We ran r2SCAN+rVV10 on the (0001) surface of Cs3In2Br9 (P63/mmc) (ending in Cs over 3 Br) and found that its theoretical gap at face is 2.72 eV.
When the (010) surface plane of Ba2Bi2O2S3 (C2/m, No. 12) (outermost layer S (out of Ba2Bi2O2S3), subsurface Ba2Bi2O2S2 (out of Ba2Bi2O2S3) and Ba2Bi2O2S3) is calculated with r2SCAN+rVV10, the theoretical gap at face is 1.88 eV.
When the (100) surface plane of BaSrZnAs2 (Cmc2_1, No. 36) (outermost layer BaSrZnAs2, subsurface BaSrZnAs2) is calculated with r2SCAN+rVV10, the theoretical gap at face is 0.82 eV.
We ran DFT (r2SCAN) on the (010) surface plane of Ag3PS4 (Pmn2_1, No. 31) (outermost layer 2 S, subsurface 2 Ag) and found that its theoretical gap at face is 1.52 eV.